Calculated properties

| Crystal | Symmetry | Functional | Energy spacing of the two uppermost valence bands [eV] |
|---|---|---|---|
| Rb3InOS2 | C2/m | r²SCAN+rVV10 | 0.08 |